DFT results

Within DD-PBE0, interstitial H in non-crystalline InGaZnO4 (average over sites) (remark: a learned potential made the glass; leaves out levels buried in the valence band, so may be too shallow) is found to have a filled Kohn-Sham level of H relative to the conduction band minimum (charge -1) of -2.96 eV.
interstitial H in amorphous In-Ga-Zn oxide (In:Ga:Zn = 5:1:6) (mean over sites) was studied in HISS (remark: a learned potential made the glass; leaves out levels buried in the valence band, so may be too shallow), where its filled Kohn-Sham level of H relative to the conduction band minimum (charge -1) equals -2.50 eV.